{"compound": "ordered Ga0.25Al0.75N", "space_group": "P3m1", "system": "substitutional indium impurity at the gallium site (In_Ga), 1 out of 4", "method": "DFT (PBEsol)", "substitution energy [eV]": 1.87}
{"compound": "β-ZrBaP2O8", "system": "substitutional germanium impurity at the phosphorus site (Ge_P), 1 out of 6", "method": "PW91", "remark": "doubtful: it includes the strain energy of another functional's geometry", "substitution energy [eV]": 5.15}